Computed values

| Crystal | Symmetry | System | Functional | Remark | Principal ³¹P hyperfine value (smallest in size) [MHz] | Principal ³¹P hyperfine value (middle in size) [MHz] | Principal ³¹P hyperfine value (largest in size) [MHz] |
|---|---|---|---|---|---|---|---|
| zinc-blende GaP | F-43m | Mg on Ga's site next to Zn on Ga's site, charge -1, spin 1/2, about Cs symmetry, nucleus: P with 3 Ga at 2.34 to 2.36 Å and 1 Zn at 2.40 Å, 3.68 Å from the atom with the most spin | HSE06 | probably depends on the cell's size; the isotropic part lacks core polarization | 33.6 | 35.7 | 201 |